Ba2Ag2S2Se (space group C2/m) (-1.5% biaxial strain in the (001) plane) was studied in optB88-vdW, where its calculated band gap equals 0.92 eV.
Within HSE06, Sc<sub>3</sub>NiAu<sub>2</sub> (space group P4/mmm, No. 123) is found to have a calculated band gap of 0.00 eV.
Within M08-SO, FrAsN<sub>2</sub> (space group Fd-3m, No. 227) is found to have a calculated band gap of 3.98 eV.
Ti<sub>2</sub>NbGa (space group Fm-3m, No. 225) was studied in rMS-RPBEl, where its calculated band gap equals 0.00 eV.
RbLiZnS<sub>2</sub> (space group I-4m2, No. 119) was studied in HSE06, where its calculated band gap equals 3.73 eV.
When P (black phosphorus) at ambient pressure is measured, the band gap is 0.3 eV (multilayer). Within LDA, P (space group R-3m, No. 166) (pressurized to 2 GPa) is found to have a calculated band gap of 1.61 eV.
CuAg4In3 (space group P-6m2) (on the lattice of AuAg4In3) was studied in MS-B86bl, where its calculated band gap equals 0.00 eV.
Nb<sub>4</sub>Au (space group I4/m, No. 87) was studied in LDA, where its calculated band gap equals 0.00 eV.